DFT results

When BaSc2Te4O12 in P-1 (-3.6% uniaxial deformation along [100]) is calculated with DFT-PBEsol, the lowest photon energy hν with α ≥ 10 μm⁻¹ is 3.738 eV, the 589 nm reflectivity is 14.73 %, the n at 589 nm is 2.245, the optical extinction coefficient at a wavelength of 589 nm is 0.000, the n at 193 nm is 1.970 and the optical extinction coefficient at a wavelength of 193 nm is 1.389.

When Th4N2Bi2SO in C222 is calculated with DFT-PBEsol, the lowest photon energy hν with α ≥ 10 μm⁻¹ is 0.745 eV, the 589 nm reflectivity is 43.01 %, the n at 589 nm is 4.219, the optical extinction coefficient at a wavelength of 589 nm is 1.541, the n at 193 nm is 1.477 and the optical extinction coefficient at a wavelength of 193 nm is 1.768.

We ran LAK on RbMgBiCl6 in P312 (under 3 GPa) and found that its lowest photon energy hν with α ≥ 10 μm⁻¹ is 4.798 eV, its 589 nm reflectivity is 9.583 %, its n at 589 nm is 1.897, its optical extinction coefficient at a wavelength of 589 nm is 0.000, its n at 193 nm is 1.990 and its optical extinction coefficient at a wavelength of 193 nm is 1.330.

When Ca2ZrPbO6 in P21/c is calculated with DFT-PBEsol, the lowest photon energy hν with α ≥ 10 μm⁻¹ is 3.083 eV, the 589 nm reflectivity is 17.16 %, the n at 589 nm is 2.414, the optical extinction coefficient at a wavelength of 589 nm is 0.000, the n at 193 nm is 2.166 and the optical extinction coefficient at a wavelength of 193 nm is 1.132.

We ran DFT-HSE06 on CeNiSi in P63/mmc (same cell size and shape as CeNiGe) and found that its lowest photon energy hν with α ≥ 10 μm⁻¹ is 0.678 eV, its 589 nm reflectivity is 61.94 %, its n at 589 nm is 3.115, its optical extinction coefficient at a wavelength of 589 nm is 3.975, its n at 193 nm is 1.845 and its optical extinction coefficient at a wavelength of 193 nm is 2.230.

When OsO4 (osmium tetroxide) in C2/c (under 1.5 GPa) is calculated with LAK, the lowest photon energy hν with α ≥ 10 μm⁻¹ is 3.775 eV, the 589 nm reflectivity is 15.96 %, the n at 589 nm is 2.330, the optical extinction coefficient at a wavelength of 589 nm is 0.000, the n at 193 nm is 2.709 and the optical extinction coefficient at a wavelength of 193 nm is 0.828.

We ran HSEsol on SrSbAsO6 in P-31c and found that its lowest photon energy hν with α ≥ 10 μm⁻¹ is 5.837 eV, its 589 nm reflectivity is 8.021 %, its n at 589 nm is 1.790, its optical extinction coefficient at a wavelength of 589 nm is 0.000, its n at 193 nm is 2.156 and its optical extinction coefficient at a wavelength of 193 nm is 0.333.

When MgCd2HgS4 in I-42m (+1.6% [100] uniaxial strain, lateral dimensions fixed) is calculated with DFT-HSE06, the lowest photon energy hν with α ≥ 10 μm⁻¹ is 3.624 eV, the 589 nm reflectivity is 17.56 %, the n at 589 nm is 2.443, the optical extinction coefficient at a wavelength of 589 nm is 0.010, the n at 193 nm is 2.542 and the optical extinction coefficient at a wavelength of 193 nm is 1.077.

When In2Al6Sb5As3 in P3m1 (-1.5% (0001) biaxial strain) is calculated with DFT-HSE06 (remark: doubtful: the run may have ended in a false, metastable or unconverged electronic or spin state), the lowest photon energy hν with α ≥ 10 μm⁻¹ is 2.721 eV, the 589 nm reflectivity is 31.98 %, the n at 589 nm is 3.594, the optical extinction coefficient at a wavelength of 589 nm is 0.173, the n at 193 nm is 1.132 and the optical extinction coefficient at a wavelength of 193 nm is 2.489.

We ran DFT-r2SCAN on Rb2NbSeCl5 in I4mm and found that its lowest photon energy hν with α ≥ 10 μm⁻¹ is 2.430 eV, its 589 nm reflectivity is 17.58 %, its n at 589 nm is 2.444, its optical extinction coefficient at a wavelength of 589 nm is 0.014, its n at 193 nm is 1.803 and its optical extinction coefficient at a wavelength of 193 nm is 0.611.

We ran evGW0@r2SCAN on AgInTe2 (silver indium telluride) in Pca21 and found that its lowest photon energy hν with α ≥ 10 μm⁻¹ is 1.573 eV, its 589 nm reflectivity is 30.72 %, its n at 589 nm is 3.073, its optical extinction coefficient at a wavelength of 589 nm is 1.075, its n at 193 nm is 1.415 and its optical extinction coefficient at a wavelength of 193 nm is 2.071. Experimentally, AgInTe2 (chalcopyrite, I-42d) has a refractive index of 3.4.

When ZnCdSbN3 in Cm is calculated with DFT-r2SCAN, the lowest photon energy hν with α ≥ 10 μm⁻¹ is 2.061 eV, the 589 nm reflectivity is 21.86 %, the optical extinction coefficient at a wavelength of 589 nm is 0.487 and the n at 193 nm is 2.256.

We ran DFT-HSE06 on ScSiO in R-3m (on the lattice of YSiO) and found that its lowest photon energy hν with α ≥ 10 μm⁻¹ is 1.729 eV, its 589 nm reflectivity is 36.54 %, its n at 589 nm is 3.777, its optical extinction coefficient at a wavelength of 589 nm is 0.993, its n at 193 nm is 1.668 and its optical extinction coefficient at a wavelength of 193 nm is 1.782.

When PbSnO3 (lead metastannate) in R3c is calculated with DFT-r2SCAN, the lowest photon energy hν with α ≥ 10 μm⁻¹ is 3.755 eV, the 589 nm reflectivity is 17.34 %, the n at 589 nm is 2.427, the optical extinction coefficient at a wavelength of 589 nm is 0.000, the n at 193 nm is 2.534 and the optical extinction coefficient at a wavelength of 193 nm is 1.498.

When CdNb2O6 (cadmium metaniobate) in C2/m is calculated with DFT-HSE06, the lowest photon energy hν with α ≥ 10 μm⁻¹ is 5.497 eV, the 589 nm reflectivity is 12.82 %, the n at 589 nm is 2.115, the optical extinction coefficient at a wavelength of 589 nm is 0.000, the n at 193 nm is 2.821 and the optical extinction coefficient at a wavelength of 193 nm is 1.344.

We ran evGW0@r2SCAN on CuAu-ordered copper indium sulfide (+0.8% (001) biaxial strain) and found that its lowest photon energy hν with α ≥ 10 μm⁻¹ is 2.038 eV, its 589 nm reflectivity is 25.86 %, its n at 589 nm is 2.960, its optical extinction coefficient at a wavelength of 589 nm is 0.536, its n at 193 nm is 2.388 and its optical extinction coefficient at a wavelength of 193 nm is 1.894. Experiment gives unstrained CuInS2 (chalcopyrite, I-42d) a refractive index of 2.6.

When Cu2B2S3Se in Pc (-3% uniaxial deformation along [100]) is calculated with DFT-PBEsol, the lowest photon energy hν with α ≥ 10 μm⁻¹ is 2.694 eV, the 589 nm reflectivity is 31.02 %, the n at 589 nm is 3.514, the optical extinction coefficient at a wavelength of 589 nm is 0.037, the n at 193 nm is 2.637 and the optical extinction coefficient at a wavelength of 193 nm is 1.581.

When In2GaAlN4 in Amm2 (-1% uniaxial deformation along [100]) is calculated with AK13, the lowest photon energy hν with α ≥ 10 μm⁻¹ is 3.007 eV, the 589 nm reflectivity is 18.32 %, the n at 589 nm is 2.473, the optical extinction coefficient at a wavelength of 589 nm is 0.219, the n at 193 nm is 2.402 and the optical extinction coefficient at a wavelength of 193 nm is 1.085.

When Sn3P4 in P-43m is calculated with DFT-PBEsol, the lowest photon energy hν with α ≥ 10 μm⁻¹ is 1.459 eV, the 589 nm reflectivity is 49.82 %, the n at 589 nm is 4.894, the optical extinction coefficient at a wavelength of 589 nm is 2.068, the n at 193 nm is 0.949 and the optical extinction coefficient at a wavelength of 193 nm is 2.482.

We ran DFT-r2SCAN on InGaAl8As4P6 in Pm and found that its lowest photon energy hν with α ≥ 10 μm⁻¹ is 3.287 eV, its 589 nm reflectivity is 27.07 %, its n at 589 nm is 3.169, its optical extinction coefficient at a wavelength of 589 nm is 0.004, its n at 193 nm is 1.464 and its optical extinction coefficient at a wavelength of 193 nm is 2.860.

We ran DSH on GaCl3 (gallium trichloride) in P-1 (under 8 GPa) and found that its lowest photon energy hν with α ≥ 10 μm⁻¹ is 7.114 eV, its 589 nm reflectivity is 9.445 %, its n at 589 nm is 1.887, its optical extinction coefficient at a wavelength of 589 nm is 0.000, its n at 193 nm is 2.230 and its optical extinction coefficient at a wavelength of 193 nm is 0.027.

We ran r2SCAN+D3(BJ) on TeO3 (tellurium trioxide) in P-421c and found that its lowest photon energy hν with α ≥ 10 μm⁻¹ is 2.055 eV, its 589 nm reflectivity is 19.69 %, its n at 589 nm is 2.480, its optical extinction coefficient at a wavelength of 589 nm is 0.493, its n at 193 nm is 2.023 and its optical extinction coefficient at a wavelength of 193 nm is 0.558.

We ran DFT-PBEsol on LiAg2Cl3 in Fmmm (remark: doubtful: it relaxed to a cell whose proportions differ from the given one's by over 8%) and found that its lowest photon energy hν with α ≥ 10 μm⁻¹ is 3.487 eV, its 589 nm reflectivity is 15.66 %, its n at 589 nm is 2.310, its optical extinction coefficient at a wavelength of 589 nm is 0.000, its n at 193 nm is 2.020 and its optical extinction coefficient at a wavelength of 193 nm is 0.816.

When MgPb3S3Se in R3m (+3% (0001) biaxial strain) is calculated with revPBE0, the lowest photon energy hν with α ≥ 10 μm⁻¹ is 2.925 eV, the 589 nm reflectivity is 30.99 %, the n at 589 nm is 3.510, the optical extinction coefficient at a wavelength of 589 nm is 0.064, the n at 193 nm is 1.136 and the optical extinction coefficient at a wavelength of 193 nm is 2.048.

When 4H-SnS2 in P63mc (at 8 GPa) is calculated with rev-vdW-DF2, the lowest photon energy hν with α ≥ 10 μm⁻¹ is 1.996 eV, the 589 nm reflectivity is 40.32 %, the n at 589 nm is 4.355, the optical extinction coefficient at a wavelength of 589 nm is 0.717, the n at 193 nm is 1.886 and the optical extinction coefficient at a wavelength of 193 nm is 2.701. When SnS2 (P-3m1) at ambient pressure is measured, the refractive index is 2.16 (at 589 nm, least principal value).

When HfPtS3Te in P3m1 is calculated with HSE12s, the lowest photon energy hν with α ≥ 10 μm⁻¹ is 1.843 eV, the 589 nm reflectivity is 42.54 %, the n at 589 nm is 4.204, the optical extinction coefficient at a wavelength of 589 nm is 1.477, the n at 193 nm is 2.708 and the optical extinction coefficient at a wavelength of 193 nm is 1.722.

When NaBe2Zn2P3 in R-3m (R-3m ordered phase, 100% dissimilar pairs) is calculated with DFT-PBEsol, the lowest photon energy hν with α ≥ 10 μm⁻¹ is 1.722 eV, the 589 nm reflectivity is 34.70 %, the n at 589 nm is 3.786, the optical extinction coefficient at a wavelength of 589 nm is 0.537, the n at 193 nm is 1.152 and the optical extinction coefficient at a wavelength of 193 nm is 2.645.

We ran TASK on SnPbMg2Se2Te2 in P3m1 (-2% biaxial strain in the (0001) plane) and found that its lowest photon energy hν with α ≥ 10 μm⁻¹ is 3.011 eV, its 589 nm reflectivity is 22.38 %, its n at 589 nm is 2.796, its optical extinction coefficient at a wavelength of 589 nm is 0.000, its n at 193 nm is 1.070 and its optical extinction coefficient at a wavelength of 193 nm is 1.667.

We ran DFT-HSE06 on CrSi2 (chromium disilicide) in Fddd (applied [010]–[100] shear of +3.38%) and found that its lowest photon energy hν with α ≥ 10 μm⁻¹ is 1.426 eV, its 589 nm reflectivity is 41.78 %, its n at 589 nm is 4.466, its optical extinction coefficient at a wavelength of 589 nm is 0.896, its n at 193 nm is 3.289 and its optical extinction coefficient at a wavelength of 193 nm is 3.549. Experimentally, CrSi2 (P6222) has a refractive index of 2.702 (at 590.4 nm, polycrystalline film).

When normal spinel magnesium aluminate (+1.5% uniaxial deformation along [111]) is calculated with DSH (remark: doubtful: the k-mesh, or the interpolation on it, may be too coarse), the lowest photon energy hν with α ≥ 10 μm⁻¹ is 9.058 eV.

When AuS2Cl in C2221 (+1% uniaxial strain along [100]) is calculated with rev-vdW-DF2, the lowest photon energy hν with α ≥ 10 μm⁻¹ is 1.296 eV, the 589 nm reflectivity is 48.98 %, the n at 589 nm is 2.633, the optical extinction coefficient at a wavelength of 589 nm is 2.728, the n at 193 nm is 1.942 and the optical extinction coefficient at a wavelength of 193 nm is 1.409.

When MgHg3Se2Te2 in Cmm2 (same cell size and shape as MgCd3Se2Te2) is calculated with r2SCAN0, the lowest photon energy hν with α ≥ 10 μm⁻¹ is 2.110 eV, the 589 nm reflectivity is 28.54 %, the n at 589 nm is 3.221, the n at 193 nm is 2.194 and the optical extinction coefficient at a wavelength of 193 nm is 1.426.